First-principles data

According to DFT-PBEsol, the (110) surface of Hf3TaMn4 (P4/mmm) (10.9 Å film) has a net magnetization of 0.5 Bohr magnetons per atom.

According to MACE-MPA-0 (machine-learned potential), ordered YMo$_{0.5}$W$_{0.5}$As$_3$ (No. 6) has an average volume per atom of 30 Å^3/atom.

According to rVV10, a sheet of HfZrV2S8 (C2/m) (1 layer) has a formation energy from the elements of -1.2 eV per atom.

According to DFT-r2SCAN, BiSn$_5$Sb$_4$ (No. 139) has a unit-cell edge length a of 4.366 Å, a length of lattice vector c of 30.82 Å, a calculated density of 7.290 g/cm^3, a mean nearest-neighbour (NN) spacing of 3.053 Å and a minimum atomic pair distance r$_{min}$ of 3.029 Å.

According to DFT-PBEsol, a Ti substitutional on Al in 2H-copper aluminum oxide (No. 194) (1/18 substitution) has a total spin moment per cell of 1 μB and a largest atomic spin magnetic moment of 0.620 μB.

According to r2SCAN+rVV10, a Ni substitutional on Pd in FeSi-type AlPd (1/16 substitution) has a ΔE$_{sub}$ of 0.8 eV.

At the DFT-r2SCAN level, TaV2Ga (P4/mmm) shows a unit-cell edge length a of 3.204 Å and a length of lattice vector c of 5.744 Å.

According to DFT-r2SCAN, a neutral interstitial H atom in PdPt$_3$Fe$_4$ (No. 123) (cell size N$_{atoms}$ = 32) has a maximum host-atom displacement Δr$_{max}$ of 0.040 Å.

At the DFT-HSE06 level, Sn substituting for S in orthorhombic AgCNS (Pnnm) (1 in 8) (remark: doubtful: it includes the strain energy of another functional's geometry) shows a ΔE$_{sub}$ of 2.6 eV.

According to DFT-r2SCAN, neutral N on the C site in Ti$_2$Hf$_4$CN$_5$ (No. 156) (cell size N$_{atoms}$ = 48) has an electronic DOS in a window of about ±0.4 eV centered on the Fermi energy of 0.308 states/eV per atom.

At the vdW-DF3-opt1 level, a Pb substitutional on Sn in Sn$_2$Sr (No. 164) (1/18 substitution) (remark: doubtful: it includes the strain energy of another functional's geometry) shows a ΔE$_{sub}$ of 0.3 eV.

At the vdW-DF3-opt2 level, the (001) surface of Au6Cu5In (P2/m) (19.9 Å film) shows an electronic DOS in a window of about ±0.2 eV centered on the Fermi energy of 0.316 states/eV per atom.

At the DFT-r2SCAN level, neutral Cu on the W site (14-fold site) in Al$_4$CuRuW$_2$ (No. 25) (32-atom cell, chemical potentials of the pure elements) shows an energy of formation of -0.4 eV.

According to DFT-PBEsol, Tl$_4$Br$_3$At (No. 65) has a calculated width of the largest electronic gap close to E$_F$ of 1.518 eV and a calculated occupied-unoccupied gap of 1.518 eV.

At the DFT-PBEsol level, the (100) surface of AlMoHf$_6$ (No. 139) (4.5 Å slab) shows an electron work function of 4.1 eV.

According to OFR2, chromium aluminum carbide (Cr$_2$AlC) (No. 160) has an electronic DOS in a window of about ±0.4 eV centered on the Fermi energy of 0.862 states/eV per atom.

At the DFT-r2SCAN level, S substituting for Se (site 2 of 3) in Ba2GeSe4 (P21/m) (1 in 16) shows a calculated width of the largest electronic gap close to E$_F$ of 1.935 eV and a calculated occupied-unoccupied gap of 1.935 eV.

According to DFT-PBEsol, the (11-20) surface of ordered Mg$_{0.25}$Hg$_{0.25}$Zn$_{0.5}$Te (No. 156) (8.8 Å slab) has a calculated E$_g$ (direct) of 1.650 eV.

According to DFT-PBEsol, an Al substitutional on Ge (site 3 of 7) in Sn$_3$Ge$_7$Si$_2$ (No. 8) (1/21 substitution) has a ΔE$_{sub}$ of 0.2 eV.

According to DFT-r2SCAN, Pd substituting for Cu in Co4NiCu (P-6) (1 in 6) has an electronic DOS in a window of about ±0.4 eV centered on the Fermi energy of 0.809 states/eV per atom, a spin polarisation near the Fermi level of -65.06 % and a largest atomic spin magnetic moment of 1.921 μB.

At the DFT-r2SCAN level, a Pt substitutional on Ge in germanium disulfide (GeS$_2$) (No. 122) (1/10 substitution) shows a total spin moment per cell of 1.999 μB and a largest atomic spin magnetic moment of 0.627 μB.

At the DFT-PBEsol level, Se substituting for S (8-fold site) in CeS2 (P4/nmm) (1 in 16) shows an electronic DOS in a window of about ±0.4 eV centered on the Fermi energy of 3.021 states/eV per atom, a spin polarisation near the Fermi level of 18.11 % and a largest atomic spin magnetic moment of 0.205 μB.

According to DFT-PBEsol, the (001) surface of beryllium diphosphide (BeP$_2$) (No. 14) (3.4 Å slab) has a surface energy per unit area of 0.9 J/m2.

According to r2SCAN+SOC, the neutral In self-interstitial in In$_3$AgPt$_2$Y$_3$ (No. 157) (27-atom cell, chemical potentials of the pure elements) (remark: doubtful: it includes the strain energy of another functional's geometry) has an energy of formation of 2.6 eV.